With DFT-PBEsol, we obtain for a (110)-oriented surface of intermetallic FeZn2 (I4/mmm) (9.1 Å slab) a density of states within about 0.2 eV of the Fermi level of 0.562 states/eV per atom and a largest spin moment on one atom of 2.381 μB. With DFT-HSE06, we obtain for the (11-20) surface of LiAuH2 (R-3m) (7.8 Å film) a calculated band gap of 1.80 eV. With DFT-r2SCAN, we obtain for V_Se× in Tl2SeBr6 (I4/m) (36-atom simulation cell) a mean outward shift of the defect site's first shell of neighbours of -0.110 Å and a largest shift of a host atom of 1.788 Å. Calculations on a sheet of Mo2STe3 (C2/m) (4 layers) with DFT-r2SCAN yield a calculated smallest direct gap of 1.080 eV. With DFT-r2SCAN, we obtain for MgScTiS4 (Imma) a lattice constant a of 7.376 Å, a lattice constant b of 7.490 Å and a lattice constant c of 10.53 Å. Calculations on H_i× in intermetallic MoNi8 (I4/mmm) (Mo-rich limit, 27-atom supercell) with MACE-MPA-0 (machine-learned potential) yield a formation energy of -0.14 eV. Calculations on a neutral Sn interstitial in Ba3Zn2Sn2 (C2/m) (28-atom cell) with DFT-HSE06 yield a density of states within about 0.4 eV of the Fermi level of 0.458 states/eV per atom. Calculations on intermetallic IrCuAl2 (Cmme) with MS-B86bl yield a density of states within about 0.4 eV of the Fermi level of 0.086 states/eV per atom. Calculations on InGaAl4Sb4As2 (Cm) with PBEsol+D3 (remark: doubtful: it includes the strain energy of another functional's geometry) yield a formation energy of -0.17 eV/atom. Calculations on Cl_O (4-fold site) in BaTiAs2O8 (P-3) (on 1 of 24 sublattice sites) with DFT-PBEsol yield a net spin moment of the cell of 1 μB and a largest spin moment on one atom of 0.234 μB. With DFT-HSE06, we obtain for V_S× (next to 1 Bi and 5 Sr) in strontium bismuth sulfide (Sr3BiS4) (I4/mmm) (32-atom simulation cell) a density of states within about 0.4 eV of the Fermi level of 0.219 states/eV per atom. With DFT (LDA), we obtain for Re substituting for W in scheelite-type BaWO4 (I41/a) (1 in 4) (remark: doubtful: it includes the strain energy of another functional's geometry) a substitution energy of 3.31 eV.